SnN2 (tin nitride) (space group Pa-3) by r2SCAN+rVV10 -> ΔEf 0.24 eV atom⁻¹
TaSc6Te7I7 (space group R32) by r2SCAN+D4 -> ΔEf -1.21 eV atom⁻¹
HfGe11S24 (space group P2) by r2SCAN+rVV10 -> ΔEf -0.48 eV atom⁻¹
NaCo4Si2 (sodium cobalt silicide) (space group P4/nmm) by r²SCAN -> ΔEf -0.17 eV atom⁻¹
Cr4Si2O9F2 (space group P321) by r2SCAN+U+rVV10 -> ΔEf -2.69 eV atom⁻¹
KC3ON4H (space group C2/c), spin-paired calculation by r²SCAN -> ΔEf -0.47 eV atom⁻¹
ZnBe4Se5 (zinc beryllium selenide) (space group Cmc21) by r2SCAN+rVV10 -> ΔEf -0.90 eV atom⁻¹
Ca15CuO16 (calcium copper oxide) (space group Immm) by r2SCAN0 -> ΔEf -3.04 eV atom⁻¹
tungsten phosphide (space group I41md) by r²SCAN -> ΔEf -0.38 eV atom⁻¹
Ce4NiSb4 (cerium nickel antimonide) (space group P-43m) by r²SCAN -> ΔEf -1.23 eV atom⁻¹
LuCuS2 (lutetium copper sulfide) (space group P2/m) by r²SCAN -> ΔEf -1.55 eV atom⁻¹
ordered Cs0.5Rb0.5Hf2Zr2N5 (space group Pmma) by r2SCAN+rVV10 -> ΔEf -1.67 eV atom⁻¹
Zr11C10O2 (space group P-3m1) by PBEsol -> ΔEf -1.22 eV atom⁻¹
MgTiSi2Te6 (space group R3) by r²SCAN -> ΔEf -0.50 eV atom⁻¹
TbTa3O9 (terbium tantalum oxide) (space group C2/m) by HSE06 -> ΔEf -3.11 eV atom⁻¹
intermetallic MnRh5Al2 (space group P4/mmm) by r²SCAN -> ΔEf -0.62 eV atom⁻¹
KHf4Nb8C8Se8 (space group P3m1) by r²SCAN -> ΔEf -0.98 eV atom⁻¹
Ga3AlTa2Sb2O16 (space group P2) by r²SCAN -> ΔEf -2.35 eV atom⁻¹
Hf5N4Te3 (space group P-6m2) by r²SCAN -> ΔEf -1.48 eV atom⁻¹
Al3Cd2Be12Au16Cu2Ir10 (space group Cm) by r²SCAN -> ΔEf -0.42 eV atom⁻¹
In26MoP26Cl (space group R3m) by r2SCAN+rVV10 -> ΔEf -0.30 eV atom⁻¹
K3ZnW2O9 (potassium zinc tungsten oxide) (space group P21/c) by r2SCAN+U -> ΔEf -2.02 eV atom⁻¹
Ga2ZnBeAs2Te2 (space group P2221) by r²SCAN -> ΔEf -0.45 eV atom⁻¹
Pd4Ag3Hg (space group R-3m) by r²SCAN -> ΔEf -0.10 eV atom⁻¹